First-principles data

[optB88-vdW] ordered Cs0.5Na0.5SnP in P-3m1, No. 164: ΔHf = -0.36 eV/atom